The band of the Si-O stretch of OH bonded to Si (mixed with the motion of the slab's own bonds; 2 modes per cell) at the reacting site after the step O-HfI3* + H2O → O-HfI2(OH)* + HI (earlier: HfI4 binds at O-H and loses I as HI) on hydroxylated (101) face of α-cristobalite SiO2 with 4.9 OH nm⁻² present as single silanols (cell area 1.6 nm²) was studied in rev-vdW-DF2 (remark: not checked against measurements; the product may have lower forms), where its infrared intensity per cell for polarization perpendicular to the surface equals 9.0 km/mol.